DFT results

crystal & space group & functional & volume [Å³ per atom] \\
\hline
RbCaAsO4 & Cmcm & r2SCAN & 16 \\